First-principles data

Crystal; Space group; Case; Functional; Remark; Result
La2Ni2Zn intermetallic; Immm; r2SCAN structure, axes a < b < c; r²SCAN+SOC + Boltzmann transport with a constant mean free path; not checked against measurements; "transverse orbital magnetoresistance Δρ/ρ (averaged over three axes, with field times mean free path at 100 T nm) 2.1 %; transverse orbital magnetoresistance Δρ/ρ (averaged over three axes, with field times mean free path at 1000 T nm) 59 %; longitudinal orbital magnetoresistance Δρ/ρ (averaged over three axes, with field times mean free path at 100 T nm) 0.81 %; longitudinal orbital magnetoresistance Δρ/ρ (averaged over three axes, with field times mean free path at 1000 T nm) 22 %"
ligand-exchange pathway from TaI5 + SiH2Cl2 to TaClI4 + SiH2ClI in the gas phase; -; -; PW6B95-D3(BJ)//ωB97X-D3(BJ); not checked against measurements; reaction enthalpy at 298 K 4.9 kJ/mol
gas-phase oxidative addition Ru(chd)(CO)2 + HCl → RuH(chd)Cl(CO)2; -; chd: 1,3-cyclohexadiene; PW6B95-D3(BJ)//ωB97X-D3(BJ); "the same calculation in ωB97M-V missed its lab check on activation energies; part of the path wasn't followed, so the barrier may be higher; a lower saddle may exist"; transition-state enthalpy at 298 K (relative to the separated reactants, singlet path, step 1 of 2) -24.5 kJ/mol
gas-phase reaction Co(EtCp)2 + H2O → Co(EtCp)(OH) + EtCpH; -; -; r²SCAN-D4//PBE0-D3(BJ); "not checked against measurements; the saddle lies below the separated products; a ground state's spin is unsure; the products need a change of spin; the barrier from the reactants' complex may be much higher"; activation enthalpy at 298 K (one step, from separated reactants) 94.0 kJ/mol
loss of one Cl atom from adsorbed BCl2 to the Mo(110) surface, leaving BCl* and Cl*; -; -; RPBE//rev-vdW-DF2; -; activation barrier from the adsorbed reactant 0.06 eV
phosphosilicate glass with one P to eight Si (modelled as Si32P4O74); -; one NH3 molecule, at one cell's bottleneck, in a ring of 7 Si, 2 P and 9 O atoms, centred 2.32 Å from the nearest atom of the undisturbed glass, closest contact H to O 2.05 Å; r²SCAN on r²SCAN+rVV10 geometries; "not checked against measurements; the glass is a bond-switching model"; "barrier to permeation (highest point of the easiest path through the glass, relative to the free gas) 0.34 eV; barrier to diffusion (highest point of the easiest path through the glass, relative to the lowest site) 1.01 eV"
clean c-TaN(100) substrate, distorted, after SiCl4 adsorption; -; coverage 0.65 per nm², intact; RPA@PBEsol//r²SCAN+rVV10; "not checked against measurements; partly dissociated, with a bond stretched by over 18%; the thin slab distorts; the surface is metastable, as it has a lower form; at best metastable, as a reacted form is lower in r2SCAN+rVV10"; adsorption energy (negative if bound) -2.59 eV
wurtzite AlN; P63mc; Al on N's site, charge 0, spin 1, about C3v symmetry, nucleus: N with 4 Al at 1.87 to 1.92 Å, 3.17 Å from the atom with the most spin, mean of 6 alike; HSE06 hybrid DFT; the sign means little, as η is near 1; "quadrupole coupling eQVzz/h of ¹⁴N 0.36 MHz; field-gradient asymmetry η 0.96"
the gas-phase dissociative ionization e⁻ + Ir(MeCp)(chd) → Ir(MeCp) + chd⁺ + 2 e⁻; -; chd: 1,3-cyclohexadiene; r²SCAN-D4//ωB97X-D3(BJ); not checked against measurements; thermochemical threshold energy at 0 K 12.56 eV
amorphous In-Ga-Zn oxide (In:Ga:Zn = 2:1:1); -; "O atom (bonded to 3 In and 1 Zn; 3.86 Å from the defect) at an O vacancy holding two H (charge +2; as one H on metal and a hydroxyl; the missing O was bonded to 4 In; nearest metals In at 2.0 Å, In at 2.3 Å, In at 2.4 Å, In at 2.7 Å and In at 3.6 Å)"; LAK on r²SCAN geometries; "such values missed their lab check; a learned potential made the glass"; quadrupole coupling C_Q of ¹⁷O -1.98 MHz
the gas-phase dissociative electron attachment e⁻ + BH3(AsH3) → BH2(AsH3)⁻ (rearranged) + H; -; -; r²SCAN-D4//ωB97X-D3(BJ); not checked against measurements; thermochemical threshold energy at 0 K 0.54 eV
product complex for the gas-phase ligand-exchange reaction WOCl4 + AlI3 → WOCl3I + AlClI2; -; singlet; ωB97X-D3(BJ); -; "entropy at 298 K and 1 bar relative to the separated reactants -175.4 J/(mol K); Cl-Al distance (additional bond between the two reactants) 2.27 Å; Cl-Al Mayer bond order (additional bond between the two reactants) 0.67; total Hirshfeld charge on the first reactant's atoms 0.03 e"
an O vacancy in a stack of amorphous HfO2 between Pt(111) electrodes; -; 2.1 Å from the electrode's outer plane at interface 2, at a site bonded to 2 Hf + 1 Pt, 9.9×10¹³ per cm²; LAK; "one site in one model; run without spin; only its sign was checked against measurements"; shift of the electron barrier (positive if the effective work function rises) 0.02 eV
pair of neutral Ar and Ag atoms in vacuum; -; lowest electronic state found, relative to the separate atoms; scalar-relativistic ωB97M-V; not checked against measurements; "interaction energy (0.25 Å apart) 8918.6 eV; interaction energy (0.3 Å apart) 5952.1 eV; interaction energy (0.35 Å apart) 4077.6 eV; interaction energy (0.4 Å apart) 2846.2 eV; interaction energy (0.45 Å apart) 2053.7 eV; interaction energy (0.5 Å apart) 1521.1 eV"
PtCl(CO)2(ads) → PtCl(CO)(ads) + CO(ads) on PtSi(011) with Si termination, axes b < a < c; -; -; harmonic transition-state theory on r²SCAN+rVV10//rev-vdW-DF2; "the same calculation in rev-vdW-DF2 missed its lab check on barriers; a bond is so stretched that an adsorbate may be little more than its pieces; the barrier may be too low, as DFT didn't follow the whole path"; "log10 of the forward rate constant in s⁻¹ (200 °C) 7.7; log10 of the forward rate constant in s⁻¹ (300 °C) 8.7; log10 of the forward rate constant in s⁻¹ (400 °C) 9.4"
alpha-quartz SiO2; P3221; C on Si's site next to interstitial Cu, in its lowest form at each charge; HSE06 hybrid DFT; "the supercell may bias an open shell's anisotropy; not checked against measurements"; "change in formation energy at a hydrostatic volume change of -1.5% (charge 0) 84 meV; change in formation energy at a hydrostatic volume change of +1.5% (charge 0) -74 meV; change in formation energy at -2% biaxial strain in the (001) plane (charge 0) 374 meV; change in formation energy at +2% biaxial strain in the (001) plane (charge 0) -339 meV; change in formation energy at -1% strain under uniaxial stress along [100] in the most favourable orientation (charge 0) 61 meV; change in formation energy at +1% strain under uniaxial stress along [100] in the most favourable orientation (charge 0) -107 meV"
pristine p(2×2)-reconstructed Si(100) with buckled dimers; -; "surface Si atom (bonded to 3 Si, and to Cl of the adsorbate; 0.3 Å below the adsorbate-free surface's top heavy atom) beside reacted SiHCl3 (split into Cl2HSi (on Si) and Cl (on Si)), coverage 0.85 per nm²"; PBEsol ΔSCF on r²SCAN+rVV10 geometries; "its lab check passed, but had no case like this; other products may be lower"; "core-level Si 2p3/2 binding energy (from the vacuum level of the adsorbate-free surface, calibrated to one measured line) 105.13 eV; core-level Si 2p3/2 binding-energy shift (relative to the substrate's own line) 0.79 eV"
a-GaZnO (Ga:Zn = 5:1); -; "O atom (neighbours Ga at 1.81 Å (which has 5 O), Ga at 1.81 Å (4 O), Ga at 2.28 Å (4 O); 4.45 Å from the defect) at an O vacancy holding one H (charge 0; as H on metal; the missing O was bonded to 3 Ga; nearest metals Ga at 1.8 Å, Ga at 1.9 Å, Ga at 2.3 Å, Ga at 2.9 Å and Ga at 3.3 Å)"; LAK on r²SCAN geometries; "not checked against measurements; a learned potential made the glass; this form is never the stable one in HSE06"; "isotropic ¹⁷O hyperfine coupling -40.1 MHz; principal ¹⁷O hyperfine value (smallest in size) -32.1 MHz; principal ¹⁷O hyperfine value (middle in size) -32.4 MHz; principal ¹⁷O hyperfine value (largest in size) -55.9 MHz"
Al(C2H5)3 adsorbed on the Cp-precovered, Al/Ni-terminated NiAl(110) surface (1.8 Cp/nm²); -; 1.64 nm² cell; optB88-vdW//rev-vdW-DF2; "the same calculation in rev-vdW-DF2 missed its lab check on clean surfaces; the clean surface's cell may differ in width"; change in adsorption energy from the clean surface (positive if weaker) -0.09 eV
Si–C bond-breaking reaction of Si(CH2SiH3)(OH)2-CH2SiH3 (a cluster modeling SiC or SiCO) with HF2⁻ in water; -; 3 further explicit waters, etchant at 1 mol/L, associative path; r²SCAN-D4/SMD//B3LYP-D4; "this method missed its lab check; the change with temperature is unreliable"; log10 of the Eyring rate per bond in s⁻¹ (80 °C, 1 mol/L of etchant) -8.8
gas-phase dissociative electron attachment e⁻ + IrMe3 → IrMe2⁻ + CH3; -; -; B2GP-PLYP-D3(BJ)//ωB97X-D3(BJ); "not checked against measurements; a ground state's spin is unsure"; thermochemical threshold energy at 0 K 1.57 eV
initially unpassivated copper (111) surface with nitrogen adsorbed to an areal density of 18.2 atoms/nm²; -; 0.66 nm² cell; r²SCAN+rVV10; "a rebuilt layer, which a real surface needn't reach; from a provisional projection"; "mean ICOHP of the intact back bonds to Cu before the modification (surface Cu bonded to 2 N of the added atoms) -0.84 eV; mean ICOHP of the intact back bonds to Cu after the modification (surface Cu bonded to 2 N of the added atoms) -0.50 eV"
the gas-phase ion-pair formation e⁻ + SiH(OEt)2 → SiH(OEt)⁻ + OEt⁺ (rearranged) + e⁻; -; -; PBE0-D3(BJ)//ωB97X-D3(BJ); not checked against measurements; thermochemical threshold energy at 0 K 9.18 eV
a regular Si-Si bond with added H near the interface of SiO2 on Si(001) (model 2); -; 1.9 Å into the Si from interface 1; HSE06 hybrid DFT; "one site in one model; not checked against measurements"; passivation reaction energy (negative if exothermic) exchanging atoms with H2 molecules (Fermi level at mid-gap of Si) 0.70 eV